Simulation summary

When the reaction P-O + CH3OH → P-OCH3 + H-O of one molecule with one P-O bond in PSG with a cation fraction P/(P + Si) of 1/9 (model Si<sub>32</sub>P<sub>4</sub>O<sub>74</sub>) (at one 1.58 Å bond picked for a low transition state, with the attacked P bonded to 4 O, and the leaving O to 1 P and 1 Si at an angle of 137° to the bond, before the molecule comes) is calculated with r2SCAN+rVV10 (remark: the glass is a bond-switching model), the partial charge of the attacked phosphorus from Bader analysis is 3.76 e and the Bader charge q(O) of the leaving atom is -1.59 e.